Compound	Symmetry	Method	Remark	Net moment [μB/atom]
IrI2Br2	I4122, #98	r2SCAN+rVV10	-	0.00
Ba5CAs2	I41/a, #88	DFT (r2SCAN)	the magnetic order is undecided	0.03
Sn2PO4F	P21/c, #14	r2SCAN+rVV10	-	0.00
AlCu3As2	Amm2, #38	r2SCAN+rVV10	-	0.00
Fe2MnCr4	I4/mmm, #139	DFT (r2SCAN)	-	0.00
LaMg3N3	P63/mmc	DFT (r2SCAN)	-	0.00
V5Ba2As5	I4/m, #87	DFT (r2SCAN)	-	0.00
VMgO2	R-3m, #166	hybrid DFT (HSE06)	-	0.00
CdAuPtY	F-43m, #216	r2SCAN+rVV10	-	0.00
Ta2Sn4Hf2O13	P1, #1	DFT (r2SCAN)	-	0.00
VTi2CN2	R3m, #160	DFT (r2SCAN)	-	0.00
HfBa3Se5	P4/ncc, #130	DFT (r2SCAN)	-	0.00
SnPtMnLi	F-43m, #216	DFT (r2SCAN)	-	1.03
Nb2O5 (niobium pentoxide)	C2, #5	DFT (r2SCAN)	-	0.00
Sc2NiO4	P-1, #2	r2SCAN+U	the magnetic order is undecided	0.29
ordered Li2Mg1.5Hg0.5HfO5	C2, #5	DFT (r2SCAN)	-	0.00